Simulation summary

MnAs2 (Pnnm) by PBEsol => density of states within about 0.2 eV of the Fermi energy 0.370 states/eV per atom, spin polarisation near the Fermi level -96.69 %, largest local spin magnetic moment μ_spin 1.048 μB
Ba2MgInZn2Ga4 (C222), -0.5% (001) biaxial strain by r2SCAN => V/N 23.5 Å3/atom
PtAs2O2 (R-3m), at 3 GPa by r2SCAN+rVV10 (remark: without LO-TO splitting) => ω_max(Γ) 603 cm⁻¹
SrRhCl6 (R-3m) by SevenNet-l3i5 (machine-learned potential) (remark: doubtful: it relaxed to a cell whose proportions differ from the given one's by over 8%) => min. optical phonon freq. at Γ (imag. as negative) -42.91 cm⁻¹